Computed values

When a 2D slab of PtSSe₅Sn₂ (space group #8) (2 monolayers) is calculated with PBE (remark: doubtful), the mean electron mass is 0.68 electron masses.
When the neutral selenium vacancy (site 5 of 5) in Ga₆In₂S₃Se₅ (space group #156) (pure-element reservoirs, 48-atom supercell) is calculated with PET-OMat-S+D3(BJ) (machine-learned potential), the defect formation energy is 2.82 eV.
When a neutral Se vacancy in 2H-WSe2 (space group P63/mmc) (under +0.8% of biaxial strain in the (0001) plane, 24-atom cell, Se-rich) is calculated with PBE (remark: doubtful: it includes the strain energy of another functional's geometry), the defect formation energy is 2.80 eV.
We ran PBE on GeSi₃ (space group #146) and found that its theoretical widest gap near the Fermi level is 0.450 eV and its theoretical gap between filled and empty levels is 0.450 eV.
We ran PBE on the (100) Co₃Cu₂Ni surface (space group #12) (8.3-Å-thick slab) and found that its work function is 4.98 eV.
We ran PBE on fluorite-type cobalt disilicide (space group #225) and found that its density of states within about 0.2 eV of the Fermi level is 0.334 states/eV per atom and its mean Fermi velocity is 7.575 10⁵ m/s.
When GeSi₃TiV (space group #5) is calculated with PET-MAD-S 1.6 (machine-learned potential) (remark: without LO-TO splitting), the top optical phonon is 436 cm⁻¹.
We ran PW91 on the (001) As₂Cu₃Pd surface (space group #115) (11.8-Å-thick slab) (remark: doubtful: it includes the strain energy of another functional's geometry) and found that its surface energy is 0.63 J/m².